First-principles data

Q: What does ωB97X-D3(BJ) give for the B(CH2)(CH3)2 + OH abstraction channel of the gas-phase O + B(CH3)3 reaction?
A: The standard entropy of activation at 298 K (p° = 1 bar) on the triplet surface with respect to infinitely separated reactants is -110.3 J/(mol K) and the ZPE term in the triplet-channel enthalpy barrier referenced to infinitely separated reactants is -13.7 kJ mol⁻¹.